Calculations on a Zr atom (bonded to 6 O at 2.05 to 2.60 Å; 2.1 Å from the defect's centre; 1.6 Å into the amorphous ZrO2 from the interface) at an O vacancy (charge 0; 1.8 Å into the amorphous ZrO2 from the interface) in a stack of amorphous ZrO2 on amorphous Al2O3 with HSE06 ΔSCF (remark: atoms' shifts narrowly missed their lab check; one small model of the interface) yield a Zr 3d binding energy shift with respect to the same atom without the defect of -1.59 eV.